{"compound": "WSSe", "system": "sheet", "method": "DFT (PBE)", "electron affinity χ [eV]": 3.74}
{"compound": "zinc-blende AlP", "space_group": "F-43m", "method": "SCAN", "E_f [eV atom⁻¹]": -0.75, "expt.": "formation enthalpy -164.4 kJ/mol (cubic, 298 K)"}
{"compound": "ScCu2InO4", "space_group": "P-3m1", "method": "DFT (PBEsol)", "conduction-band effective mass [mₑ]": 0.49}
{"compound": "LaFe4Sb12", "space_group": "#204", "system": "biaxially strained by +2.25% in the (111) plane", "method": "TPSS", "magnetization M [μ_B/atom]": 0.06}
{"compound": "SnSi5C6", "space_group": "Cm", "system": "+1.5% uniaxial strain along [001], other dimensions held", "method": "HSE06@PBE", "theoretical band gap [eV]": 2.77}
{"compound": "Li3Zr2Ir3B", "space_group": "#160", "method": "PET-OMAD-S (machine-learned potential)", "compression modulus [GPa]": 143}
{"compound": "Ba2HgCuO4", "space_group": "P4/mmm", "method": "DFT (PBEsol)", "E_f [eV atom⁻¹]": -1.68}
{"compound": "ordered W0.5Mo0.5Te2", "system": "atomically thin sheet", "method": "Stillinger-Weber (force field)", "minimum optical phonon frequency ω_min at the Γ point (imaginary modes negative) [cm-1]": 87.82}
{"compound": "MnSe", "space_group": "#119", "system": "biaxially strained by -2% in the (110) plane", "method": "DFT-LDA", "Γ-point frequency of the computational cell's topmost phonon branch [cm-1]": 249.8, "maximum local spin moment [Bohr magnetons]": 3.695, "elastic strain energy [meV/atom]": 1.855, "direction-averaged in-plane stress σip (positive for tension) [GPa]": -0.650}
{"compound": "rhombohedral WS2", "method": "GFN1-xTB (tight binding)", "minimum optical phonon frequency ω_min at the Γ point (imaginary modes negative) [cm-1]": 309.8}
{"compound": "In7GaTe4Se4", "space_group": "#6", "system": "[100] axis strained uniaxially by -1%", "method": "rev-vdW-DF2", "elastic strain energy [meV/atom]": 0.479, "σ (uniaxial, tension positive) [GPa]": -0.460}
{"compound": "Sr2FeI6", "space_group": "#225", "method": "r2SCAN meta-GGA", "atomic volume [Å³/atom]": 35.1}
{"compound": "CuInOS", "space_group": "#25", "method": "r2SCAN meta-GGA", "theoretical band gap [eV]": 0.00}
{"compound": "BaPbSn2O6", "space_group": "P4/mmm", "system": "+1.6% uniaxial strain along [110]", "method": "r²SCAN+rVV10", "theoretical lowest direct bandgap [eV]": 2.596}
{"compound": "ilmenite-type MnNiO3", "space_group": "R-3", "system": "-2.4% biaxial strain in the (11-20) plane", "method": "PBE+U", "remark": "doubtful", "hole effective mass (harmonic mean over directions) [mₑ]": 1.390}
{"compound": "galena (PbS)", "space_group": "Fm-3m", "system": "+0.75% biaxial strain in the (001) plane", "method": "DFT (PBE)", "minimum optical phonon frequency ω_min at the Γ point (imaginary modes negative) [cm-1]": 23.35}
{"compound": "Pb2CuTeO6", "space_group": "I4/m", "method": "SevenNet-0 (machine-learned potential)", "remark": "without LO-TO splitting", "highest optical phonon frequency at Γ [cm-1]": 599}
{"compound": "In3NPAs", "space_group": "Imm2", "method": "DFT (PBEsol)", "remark": "without LO-TO splitting", "highest optical phonon frequency at Γ [cm-1]": 398}
{"compound": "B2 NiMn", "space_group": "#221", "system": "sheared by +3% between the [001] and [110] axes", "method": "PET-OMat-S (machine-learned potential)", "elastic strain energy [meV/atom]": 3.396, "shear stress component [GPa]": 2.950}
{"compound": "Na6FeB4O10", "space_group": "#2", "method": "PBE+U", "E_f [eV atom⁻¹]": -2.40}
{"compound": "Al4P2AsSb", "space_group": "#160", "system": "same cell size and shape as Ga4P2AsSb", "method": "PET-OMat-S (machine-learned potential)", "minimum optical phonon frequency ω_min at the Γ point (imaginary modes negative) [cm-1]": 49.30}
{"compound": "TaNb4CrN6", "space_group": "#156", "system": "[11-20] axis strained uniaxially by -0.8%", "method": "DFT (PBEsol)", "atomic volume [Å³/atom]": 10.2}
{"compound": "Bi2TaSbO8", "space_group": "#8", "system": "biaxially strained by +1.5% in the (010) plane", "method": "SevenNet-0 (machine-learned potential)", "elastic strain energy [meV/atom]": 2.381, "direction-averaged in-plane stress σip (positive for tension) [GPa]": 1.705}
{"compound": "BaCaCr2O6", "space_group": "P4/mmm", "system": "-1% biaxial strain in the (001) plane", "method": "DFT (PBE)", "remark": "not the ground state; doubtful", "magnetization M [μ_B/atom]": 0.40}